Computed values

At the HSE06 level, N replacing O next to P replacing Si (NO–PSi) in alpha-quartz silicon(IV) oxide (P3221, trigonal) (charge +1, spin 1/2, about C1 symmetry, nucleus: O with 2 Si at 1.60 to 1.62 Å, 2.69 Å from the atom with the most spin) shows a l = 1 component of the spin population in the atom's PAW sphere of 0.033 electrons.
At the HSE06 level, Sn on Hf's site in monoclinic HfO2 (P21/c) (charge -1, spin 1/2, about C1 symmetry, nucleus: O with 2 Hf at 2.01 to 2.10 Å and 1 Sn at 2.06 Å, 2.06 Å from the atom with the most spin) (remark: this charge is never the stable one) shows a l = 1 component of the spin population in the atom's PAW sphere of 0.046 electrons.